{"compound": "NaAlHfPbO6", "space_group": "R3", "method": "r2SCAN+rVV10", "energy of mixing from NaAlPb2O6 and NaAlHf2O6 in the R3 structure [meV/atom]": 7.406}